Within r²SCAN, a Zn atom (bonded to 4 O; 3.96 Å from the defect) at an O vacancy (charge 0; the missing O was bonded to 1 In, 1 Ga and 1 Zn; nearest metals Ga at 1.7 Å, Zn at 1.8 Å, In at 2.4 Å, Zn at 3.2 Å and In at 3.4 Å) in glassy InGaZnO₄ (remark: such values missed their lab check; a learned potential made the glass) is found to have a ⁶⁷Zn quadrupole coupling C_Q (eQV_zz/h) of -22.3 MHz and an asymmetry parameter of the nuclear quadrupole interaction of 0.85.